Simulation summary

adsorbed methanol on the bare (110) surface of tungsten, associative (non-dissociative) adsorption at 0.88 nm⁻²
functional: r2SCAN+rVV10
net atoms-in-molecules (Bader) charge on the adsorbate: 0.00 e
change in surface work function due to the adsorbate: -0.81 eV

zinc-blende AlP (F-43m), Sn on P's site, charge -1, no free-carrier scattering, 1e20 defects/cm³
functional: HSE06 (partly with r2SCAN force constants) + T-matrix and Boltzmann transport
remark: the same calculation in r2SCAN missed its lab check on dopants that give free carriers; the defect's scattering is probably a little low
lattice thermal conductivity at room temperature with defect scattering from force-constant changes only: 73.8 W/m-K

m-ZrO2, Mg substitutional on Zr (MgZr), charge -1, spin 1/2, about C1 symmetry, nucleus: Mg with 6 O at 2.02 to 2.23 Å, part of the defect, 2.18 Å from the atom with the most spin
functional: r2SCAN on HSE06 geometries
remark: this charge is never the stable one
²⁵Mg quadrupolar coupling constant CQ: 4.78 MHz
spin density integrated over the atom's Voronoi cell: -0.004 electrons

Cu (111), bare, reaction imidazole → C3H3N2* + H* (by C-H scission), supercell area 0.88 nm², p_gas = 10 Pa
functional: transition-state theory on optB88-vdW//r2SCAN+rVV10
remark: r2SCAN+rVV10 missed its lab check on sticking probabilities; assumes that the H is carried off
log10 of the site-normalized net reaction rate in s⁻¹ at 150 °C, with competing channels neglected: -3.8
log10 of the site-normalized net reaction rate in s⁻¹ at 250 °C, with competing channels neglected: -3.1
log10 of the site-normalized net reaction rate in s⁻¹ at 350 °C, with competing channels neglected: -2.5
log10 of the site-normalized net reaction rate in s⁻¹ at 450 °C, with competing channels neglected: -2.1

anatase TiO2, Fe substitutional on Ti (FeTi), charge -2, spin 2, about D2d symmetry, nucleus: Ti with 6 O at 1.83 to 2.00 Å, 3.75 Å from the atom with the most spin, mean of 4 alike
functional: HSE06
spin density integrated over the atom's Voronoi cell: 0.007 electrons
integrated s spin density inside the atomic PAW sphere: 0.001 electrons
Nd↑ − Nd↓ in the atom's PAW sphere: 0.008 electrons

As substituting for Si at the Σ5 (001) twist grain boundary in diamond-cubic Si, substituting for Si 1.9 Å from the boundary plane, charge +1, one solute atom per 1.48 nm²
functional: r2SCAN
remark: not checked against measurements; no finite-size charge correction
segregation energy relative to a substitutional site in bulk Si (negative = favorable segregation): -0.17 eV

[Nb(C6H6O7)(OH)3] in water, distorted octahedral, singlet, ligand bound by 1 alcohol O and 2 carboxyl O, protonated at carboxyl O ×2; ligand, in any protonation state: citrate
functional: ωB97M-V/SMD//B3LYP-D4 with no outer waters
Wiberg bond order from Nb to the ligand's alcohol O: 0.74
min. WBI, Nb–O(ligand carboxyl): 0.24
largest Wiberg bond index between Nb and a carboxyl O of the ligand: 0.48
smallest WBI between Nb and coordinated OH⁻: 0.97
max Wiberg BO for Nb–hydroxo bonds: 1.01

perovskite SrTiO3 with 1 Hf for Ti in 4 formula units, (111) film at 0% biaxial strain, space group P1, pseudocubic axes a ≤ b ≤ c
functional: PBEsol
remark: not checked against measurements; for one orientation of the dopants
a-axis lattice constant: 3.931 angstrom
unit-cell dimension b: 3.932 angstrom
cell parameter along the c axis: 3.966 angstrom
V/Z: 61.29 Å³
⟨B–X–B⟩ angle (B = octahedral cation, X = bridging anion): 166.1 degrees
max. cell-angle deviation from 90°: 0.3 degrees